With r2SCAN+rVV10, we obtain for bis(ethylcyclopentadienyl)ruthenium adsorbed on a full inhibitor layer of 3-hexyne (bound by hexyne + H* → C6H11*; 2.8 per nm²) on native cobalt oxide, modelled as wurtzite CoO(0001) with 5.7 bridging OH/nm² (supercell area of 1.40 nm²) (remark: not checked against measurements) a molecular adsorption energy (negative if bound) of -0.66 eV.
With optB88-vdW//r2SCAN+rVV10, we obtain for the reaction Mo(cht)(CO)3 → Mo(cht)(CO)2* + CO* (Mo(cht)(CO)3 = tricarbonyl(cycloheptatriene)molybdenum) at a full inhibitor layer of butylphosphonic acid (bound by BuPO3H2 → PC4H10O3* + ½ H2; 5.4 per nm²), less one molecule per cell, on bare W(110) surface (supercell area of 1.48 nm²) (remark: not checked against measurements; a spectator ligand has slipped on or left its metal; the reference layer relaxed to a lower form) a reaction energy (from the separated reactants to the adsorbed products) of -0.13 eV.